Computed values

Compound & Space group & Method & Total magnetic moment per atom [Bohr magnetons per atom] \\
\hline
ReMo5SrK9O24 & P1, #1 & DFT-HSE06 & 0.00 \\